Simulation summary

formula & symmetry & system & theory & result \\
\hline
Y2ZrN3 & P-3m1 & (10-12) surface & DFT-r2SCAN & surface energy 1.27 J/m² \\
MgSb8 & R-3 & - & r2SCAN+rVV10 & density 6.44 g/cm³; energy above competing phases 99 meV/atom; cohesive energy 2.68 eV/atom; states at Fermi level 0.35 per eV per atom \\
ThCu2RaS4 & C2/m & - & DFT-r2SCAN & energy of formation -1.58 eV per atom \\
Ta2Ba4K3Cs3O12 & Cm & - & DFT-HSE06 & calculated band gap 3.96 eV \\
Sr3PtTi2O9 & C2/m & - & DFT-r2SCAN & net moment 0.00 μB per atom \\
Pt2Ir6B8IBr2 & P-1 & - & DFT-r2SCAN & energy of formation -0.26 eV per atom \\
monoclinic CoGe & - & - & DFT-r2SCAN & bulk modulus 169 GPa \\
Sr12GdBi11Cu12S36 & Pm & - & DFT-r2SCAN & energy of formation -1.13 eV per atom \\
Zr4Ti5N10 & C2/m & no spin & DFT-r2SCAN & volume 11.0 Å³ per atom \\
CoSc9Al2Ta3Nb9O48 & P1 & - & DFT-r2SCAN & volume 11.3 Å³ per atom \\
Ir6Y7 & R-3m & - & DFT-r2SCAN & shear modulus 51 GPa; Young's modulus 135 GPa \\
SrLaCuGaO5 & Cm & - & DFT-r2SCAN & bulk modulus 123 GPa \\
Ac2ScGaO6 & P21/c & - & DFT-r2SCAN & density 8.44 g/cm³; energy above competing phases -3 meV/atom; cohesive energy 6.47 eV/atom \\
Na4P2Se6 & P-1 & - & r2SCAN+rVV10 & density 3.34 g/cm³; cohesive energy 3.14 eV/atom \\
Ti5Bi2O13 & P-1 & - & DFT-HSE06 & calculated least direct gap 3.87 eV; calculated band gap with spin-orbit coupling 3.52 eV \\
Fe2PtGe & P4/mmm & - & DFT-r2SCAN & energy of formation -0.17 eV per atom \\
ZnAg2SiS4 & Pc & - & r2SCAN, without spin-orbit coupling, over all directions & mean electron mass 0.24 electron masses \\
RbZr2Ir3Pd2Al2As2 & P63/mmc & - & DFT-r2SCAN & calculated band gap 0.00 eV \\
Y5Lu6PbO18 & Pm & - & DFT-r2SCAN & volume 14.6 Å³ per atom \\
TiGeSi & Cmcm & (151) slab & DFT-r2SCAN & surface energy 1.40 J/m² \\
Co6O12H5 & P1 & - & r2SCAN+U & volume 7.3 Å³ per atom \\
TaTi4Ge3 & I4/mcm & - & DFT-r2SCAN & bulk modulus 151 GPa \\
pyrochlore Sn2La2O7 & - & - & r2SCAN+rVV10 & shear modulus 87 GPa; Young's modulus 223 GPa \\
alpha-Ga2O3 & - & interstitial H (H_i) & derived from HSE06, and from a hydrogen-like model (on r2SCAN's band mass), and from the study of a defect (r2SCAN, against HSE06's band edges) & formation energy of H⁺ at hydrogen's donor level 2.86 eV \\